Simulation summary

Crystal & Space group & Case & Method & Mean distance from the doped site to its 8 nearest neighbours [Å] & Change in volume per atom [%] \\
\hline
Li$_{5}$NCl$_{2}$ & R$\bar{3}$m & point defect $\mathrm{C_{N}}$, 1/4 substitution & r2SCAN & 2.140 & 2.271 \\